DFT results

Compound; Case; Method; Closest I(ads)–Ru(surf) contact [Å]
atomic I adsorbed on Ru(0001) precovered with 9.8 O per nm²; 1.02 nm² cell; rev-vdW-DF2; 2.74